Formula, Space group, Case, Theory, Remark, Result
c-elemental silicon, -, "substitutional Bi atom paired with a substitutional In atom, in its lowest form at each charge", DD-r2SCAN, -, lowest principal value of the elastic dipole (positive if it expands the crystal) (charge 0) 15.0 eV; middle principal value of the elastic dipole (positive if it expands the crystal) (charge 0) 16.5 eV; highest principal value of the elastic dipole (positive if it expands the crystal) (charge 0) 16.5 eV
α-aluminum(III) oxide, R-3c, "substitutional Mg on the Al site paired with substitutional Mg on the Al site, in its lowest form at each charge", DD-r2SCAN, the supercell may bias an open shell's anisotropy; not checked against measurements, lowest principal value of the elastic dipole (positive if it expands the crystal) (charge 0) 9.5 eV; middle principal value of the elastic dipole (positive if it expands the crystal) (charge 0) 20.1 eV; highest principal value of the elastic dipole (positive if it expands the crystal) (charge 0) 22.9 eV
4H-carborundum, -, "C antisite on the Si site paired with substitutional vanadium on the Si site, in its lowest form at each charge", HSE06 hybrid DFT, not checked against measurements, lowest principal value of the elastic dipole (positive if it expands the crystal) (charge 0) -13.3 eV; middle principal value of the elastic dipole (positive if it expands the crystal) (charge 0) -10.3 eV; highest principal value of the elastic dipole (positive if it expands the crystal) (charge 0) -5.5 eV
beta-Ga2O3, C2/m, "Li on Ga's site next to Si on Ga's site, in its lowest form at each charge", r2SCAN meta-GGA, the supercell may bias an open shell's anisotropy; not checked against measurements, "lowest principal value of the elastic dipole (positive if it expands the crystal) (charge +1, Fermi level at the valence band top) -7.6 eV; middle principal value of the elastic dipole (positive if it expands the crystal) (charge +1, Fermi level at the valence band top) -2.8 eV; highest principal value of the elastic dipole (positive if it expands the crystal) (charge +1, Fermi level at the valence band top) -0.9 eV"
monoclinic hafnium(IV) oxide, P2₁/c, "substitutional C on the O site paired with substitutional La on the Hf site, in its lowest form at each charge", r2SCAN meta-GGA, not checked against measurements, "lowest principal value of the elastic dipole (positive if it expands the crystal) (charge -1, Fermi level at the valence band top) 18.5 eV; middle principal value of the elastic dipole (positive if it expands the crystal) (charge -1, Fermi level at the valence band top) 21.7 eV; highest principal value of the elastic dipole (positive if it expands the crystal) (charge -1, Fermi level at the valence band top) 30.8 eV"